## tetragonal Ti-Nb compound Ti4Nb9 (I4/m)
r²SCAN results
formation enthalpy: 0.03 eV per atom

## KCoO2 (P4/nmm)
r²SCAN results
calculated density: 3.81 g cm⁻³
formation energy ΔE_cp relative to the most competing phases: -12 meV atom⁻¹
E_coh: 4.28 eV per atom
experimental value: density 3.65 g/cm³ (tetragonal, powder, directly measured, not X-ray density)

## orthorhombic cesium cadmium telluride Cs2Cd3Te4 (Ibam)
r2SCAN+rVV10 results
bulk modulus K: 20 GPa

## tetragonal calcium copper sulfide CaCu2S2 (I41/amd), compare: structure
RPBE against the same structure results
ΔE (RPBE) relative to the lower-lying structure in the trial report: -10 meV atom⁻¹

## MgZr (P4/nmm)
r²SCAN results
formation enthalpy: -0.02 eV per atom

## tetragonal LiFeSiO4 (I-4)
r2SCAN+rVV10 results
formation enthalpy: -2.38 eV per atom

## monoclinic La(OH)3·5H2O (Cm)
r2SCAN+rVV10 results
average volume per atom: 9.3 Å^3/atom

## Ta4V2N3 (C2/m)
r²SCAN results
theoretical bandgap: 0.00 eV

## Sr4Ti3O10 (I4/mmm)
GGA-PBE results
average volume per atom: 12.9 Å^3/atom

## orthorhombic tungsten dichloride dioxide (Pnma)
r2SCAN+rVV10 results
average volume per atom: 20.6 Å^3/atom

## MnS2 (Pa-3)
GGA-PBE results
formation enthalpy: -0.45 eV per atom
experimental value: MnS2 (hauerite, Pa-3): formation enthalpy -223.8 kJ/mol (298 K)

## RuPdP (P4/nmm)
r²SCAN results
average volume per atom: 14.6 Å^3/atom